Calculated properties

r²SCAN run on Mg4 Ni1 Rh1 (P4/mmm, no. 123) finished: formation energy = -0.2 eV/atom
HSE run on O16 Ti1 V7 (P1, no. 1) (remark: doubtful: it includes the strain energy of another functional's geometry) finished: formation energy = -2.7 eV/atom